{"formula": "CuAuO2(10-10) surface", "sg": "P6_3/mmc", "case": "12.9 Å thick layer", "xc": "r2SCAN", "workfunction [eV]": 5.89}
{"formula": "Ti2InN(11-20) surface", "sg": "R-3m", "case": "9.2 Å thick layer", "xc": "r2SCAN", "workfunction [eV]": 3.65}
{"formula": "Mn4RhCo3", "sg": "I4/mmm", "case": "(100) surface, 10.1 Å film", "xc": "BEEF-vdW", "workfunction [eV]": 4.70}
{"formula": "CaYIr", "case": "(110) film, t ≈ 7 Å, outermost Ca atoms replaced with Mg", "xc": "vdW-DF2", "workfunction [eV]": 3.10}
{"formula": "W2Si", "sg": "Fddd", "case": "(010) surface, 4.2 Å film", "xc": "r2SCAN+SOC", "workfunction [eV]": 4.24}
{"formula": "Cr2HfVN4(11-20) surface", "sg": "R3m", "case": "7.6 Å thick layer", "xc": "r2SCAN", "remark": "doubtful", "workfunction [eV]": 3.92}
{"formula": "Co4NiCu(11-20) surface", "sg": "P3m1", "case": "3.7 Å thick layer", "xc": "PBEsol", "workfunction [eV]": 4.57}
{"formula": "Mg2Sc2Co(001) surface", "sg": "I4/mmm", "case": "10.0 Å thick layer", "xc": "HSE06", "workfunction [eV]": 3.31}